DFT results

Task: estimate the PBEsol+D3 result for Li6S2HI (space group C2) (-1.5% biaxial strain in the (001) plane).
Answer: conduction-band effective mass 0.43 m0

Task: estimate the r2SCAN result for cubic perovskite SrTiO₃ (under uniaxial strain of +2% in the [001] direction).
Answer: conduction-band effective mass 0.61 m0
Experimentally, SrTiO3 (Pm-3m) has an electron mass of 1.3 m_e (density-of-states, degenerate n-type, Schottky barrier tunnelling).

Q: What does PBE+D3(BJ) give for Mo2SSe3 (space group P3m1) (+3.6% uniaxial strain along [0001])?
A: The conduction-band effective mass is 0.69 m0.

Q: What does r2SCAN+rVV10 give for ordered W₀.₂₅Mo₀.₇₅Se₂ (space group P6̄m2)?
A: The conduction-band effective mass is 0.59 m0.

Task: estimate the LDA result for MoSeTe (space group R3m).
Answer: conduction-band effective mass 0.48 m0

Q: What does PW91 give for W3MoO12 (space group I4mm) (-1.2% biaxial strain in the (001) plane) (remark: doubtful: the gap is so narrow that the bands may be inverted)?
A: The conduction-band effective mass is 0.23 m0.

Q: What does PBEsol give for ordered CuGa₀.₅Al₀.₅O₂ (space group P3̄m1)?
A: The conduction-band effective mass is 0.54 m0.

Q: What does PBE give for ordered PbSe₀.₅Te₀.₅ (space group Pm) (remark: doubtful)?
A: The conduction-band effective mass is 0.15 m0.